According to r2SCAN, an O atom (bonded to 2 In, 1 Ga and 1 Zn; 3.39 Å from the defect) at interstitial H (charge +1; as a hydroxyl; nearest metals Zn at 2.4 Å, In at 2.6 Å, In at 2.9 Å, In at 3.1 Å and Ga at 3.2 Å) in low-density amorphous structure of InGaZnO4 at 5.24 grams per cubic centimetre (remark: not checked against measurements; a learned potential made the glass; without the cell's charged background, about 0.2 eV higher per unit of positive charge; with the core hole its sign may differ) has an initial-state O 1s binding-energy shift (relative to its element's mean in the defect-free film) of 0.88 eV and an initial-state O 1s binding-energy shift (relative to the same atom without the defect) of 0.36 eV.
At the r2SCAN level, an O atom (bonded to 2 Ga and 1 Zn; 2.13 Å from the defect) at interstitial H (charge +1; as a hydroxyl; nearest metals Ga at 2.3 Å, Zn at 2.5 Å, Ga at 2.5 Å, Ga at 2.5 Å and Zn at 2.8 Å) in amorphous In-Ga-Zn oxide (In:Ga:Zn = 1:4:1) (remark: not checked against measurements; a learned potential made the glass; without the cell's charged background, about 0.2 eV higher per unit of positive charge; with the core hole its sign may differ) shows an initial-state O 1s binding-energy shift (relative to its element's mean in the defect-free film) of -0.10 eV and an initial-state O 1s binding-energy shift (relative to the same atom without the defect) of 0.21 eV.
At the r2SCAN level, an O atom (bonded to 3 Ga; 3.89 Å from the defect) at an O vacancy (charge +2; the missing O was bonded to 2 Ga; nearest metals Ga at 2.4 Å, Ga at 2.7 Å, Ga at 3.0 Å, Ga at 3.3 Å and Ga at 3.5 Å) in non-crystalline Ga2O3 (remark: not checked against measurements; a learned potential made the glass; without the cell's charged background, about 0.2 eV higher per unit of positive charge; with the core hole its sign may differ) shows an initial-state O 1s binding-energy shift (relative to its element's mean in the defect-free film) of 0.29 eV and an initial-state O 1s binding-energy shift (relative to the same atom without the defect) of 0.23 eV.
According to r2SCAN, an O atom (bonded to 4 In; 3.27 Å from the defect) at interstitial H (charge +1; as a hydroxyl; nearest metals In at 2.7 Å, Ga at 2.7 Å, In at 2.7 Å, Ga at 2.8 Å and In at 2.9 Å) in amorphous In-Ga-O with In:Ga = 1:1 (remark: not checked against measurements; a learned potential made the glass; includes a lasting rearrangement of the glass; without the cell's charged background, about 0.2 eV higher per unit of positive charge; with the core hole its sign may differ) has an initial-state O 1s binding-energy shift (relative to its element's mean in the defect-free film) of 0.32 eV and an initial-state O 1s binding-energy shift (relative to the same atom without the defect) of 0.10 eV.
According to r2SCAN, an O atom (bonded to 2 In and 2 Zn; 3.25 Å from the defect) at an O vacancy (charge 0; the missing O was bonded to 3 In and 1 Zn; nearest metals Zn at 1.6 Å, In at 2.0 Å, In at 2.2 Å, In at 2.4 Å and In at 3.6 Å) in amorphous In-Ga-Zn-O (In:Ga:Zn = 5:1:3) (remark: not checked against measurements; a learned potential made the glass; it may ionize in a larger cell; with the core hole its sign may differ) has an initial-state O 1s binding-energy shift (relative to its element's mean in the defect-free film) of 0.09 eV and an initial-state O 1s binding-energy shift (relative to the same atom without the defect) of -0.10 eV.
At the r2SCAN level, an O atom (bonded to 2 In, 1 Ga and 1 Zn; 2.79 Å from the defect) at interstitial H (charge +1; as a hydroxyl; nearest metals Ga at 2.3 Å, Zn at 2.4 Å, Ga at 2.8 Å, In at 3.1 Å and Zn at 3.2 Å) in amorphous In-Ga-Zn-O (In:Ga:Zn = 4:2:3) (remark: not checked against measurements; a learned potential made the glass; without the cell's charged background, about 0.2 eV higher per unit of positive charge; with the core hole its sign may differ) shows an initial-state O 1s binding-energy shift (relative to its element's mean in the defect-free film) of 0.12 eV and an initial-state O 1s binding-energy shift (relative to the same atom without the defect) of -0.15 eV.
According to r2SCAN, an O atom (bonded to 3 In and 1 Zn; 3.03 Å from the defect) (the lower in shift of 2 such) at interstitial H (charge -1; as H on metal; nearest metals Zn at 1.7 Å, In at 1.8 Å, Zn at 3.0 Å, In at 3.2 Å and In at 3.3 Å) in amorphous In-Zn oxide (In:Zn = 2:1) (remark: not checked against measurements; a learned potential made the glass; usually not the lowest form at this charge; without the cell's charged background, about 0.2 eV higher per unit of positive charge; with the core hole its sign may differ) has an initial-state O 1s binding-energy shift (relative to its element's mean in the defect-free film) of -0.34 eV and an initial-state O 1s binding-energy shift (relative to the same atom without the defect) of -0.13 eV.
At the r2SCAN level, an O atom (bonded to 2 In, 1 Ga and 1 Zn; 3.21 Å from the defect) at interstitial H (charge -1; as H on metal; nearest metals In at 1.9 Å, In at 2.0 Å, Zn at 3.1 Å, Zn at 3.3 Å and Zn at 3.5 Å) in amorphous In-Ga-Zn-O (In:Ga:Zn = 2:1:2) (remark: not checked against measurements; a learned potential made the glass; usually not the lowest form at this charge; includes a lasting rearrangement of the glass; without the cell's charged background, about 0.2 eV higher per unit of positive charge; with the core hole its sign may differ) shows an initial-state O 1s binding-energy shift (relative to its element's mean in the defect-free film) of 0.09 eV and an initial-state O 1s binding-energy shift (relative to the same atom without the defect) of -0.16 eV.
According to r2SCAN, an O atom (bonded to 1 In, 1 Ga and 1 Zn; 2.77 Å from the defect) at an O vacancy holding two H (charge +2; as one H on metal and a hydroxyl; the missing O was bonded to 2 Ga and 1 Zn; nearest metals Ga at 1.7 Å, Zn at 1.9 Å, Ga at 2.5 Å, Ga at 3.1 Å and In at 3.5 Å) in amorphous In-Ga-Zn-O (In:Ga:Zn = 1:3:2) (remark: not checked against measurements; a learned potential made the glass; without the cell's charged background, about 0.2 eV higher per unit of positive charge; with the core hole its sign may differ) has an initial-state O 1s binding-energy shift (relative to its element's mean in the defect-free film) of -0.01 eV and an initial-state O 1s binding-energy shift (relative to the same atom without the defect) of 0.05 eV.
According to r2SCAN, an O atom (bonded to 3 In and 1 Zn; 3.76 Å from the defect) at interstitial H (charge -1; as H on metal; nearest metals Zn at 1.6 Å, Zn at 1.7 Å, Ga at 3.1 Å, In at 3.3 Å and In at 3.3 Å) in amorphous In-Ga-Zn oxide (In:Ga:Zn = 3:1:2) (remark: not checked against measurements; a learned potential made the glass; usually not the lowest form at this charge; without the cell's charged background, about 0.2 eV higher per unit of positive charge; with the core hole its sign may differ) has an initial-state O 1s binding-energy shift (relative to its element's mean in the defect-free film) of 0.30 eV and an initial-state O 1s binding-energy shift (relative to the same atom without the defect) of 0.08 eV.
At the r2SCAN level, an O atom (bonded to 2 In and 2 Ga; 2.84 Å from the defect) at interstitial H (charge -1; as H on metal; nearest metals Zn at 1.6 Å, In at 2.2 Å, Ga at 2.2 Å, Ga at 3.3 Å and Zn at 3.6 Å) in amorphous In-Ga-Zn-O (In:Ga:Zn = 1:2:1) (remark: not checked against measurements; a learned potential made the glass; usually not the lowest form at this charge; includes a lasting rearrangement of the glass; without the cell's charged background, about 0.2 eV higher per unit of positive charge; with the core hole its sign may differ) shows an initial-state O 1s binding-energy shift (relative to its element's mean in the defect-free film) of -0.17 eV and an initial-state O 1s binding-energy shift (relative to the same atom without the defect) of 0.20 eV.
At the r2SCAN level, an O atom (bonded to 3 In and 1 Zn; to 2 In and 1 Zn without the defect; 3.75 Å from the defect) at an O vacancy holding one H (charge -1; as H on metal; the missing O was bonded to 1 Ga and 2 Zn; nearest metals Zn at 1.6 Å, Ga at 1.6 Å, Zn at 2.2 Å, Zn at 2.6 Å and In at 3.3 Å) in amorphous In-Ga-Zn-O (In:Ga:Zn = 2:1:1) (remark: not checked against measurements; a learned potential made the glass; the structure isn't a minimum in HSE06; it may ionize in a larger cell; metals trap two of the electrons, and in HSE06 such forms are almost never as stable as charge +1; without the cell's charged background, about 0.2 eV higher per unit of positive charge; with the core hole its sign may differ) shows an initial-state O 1s binding-energy shift (relative to its element's mean in the defect-free film) of -0.19 eV and an initial-state O 1s binding-energy shift (relative to the same atom without the defect) of -0.32 eV.